Calculated properties

[sX-LDA] Zr2PbSrSe6 [Pmn21, orthorhombic] (remark: doubtful: it includes the strain energy of another functional's geometry): energy of mixing from SrZrSe3 and PbZrSe3 in the Pnma structure = 11.71 meV/atom
[DFT-HSE06] Zr4Pb3SrSe12 [Pm, monoclinic] (remark: doubtful: it includes the strain energy of another functional's geometry): energy of mixing from SrZrSe3 and PbZrSe3 in the Pnma structure = 12.61 meV/atom
[DFT-HSE06] Zr4PbSr3Se12 [Pm, monoclinic] (remark: doubtful: it includes the strain energy of another functional's geometry): energy of mixing from SrZrSe3 and PbZrSe3 in the Pnma structure = 9.949 meV/atom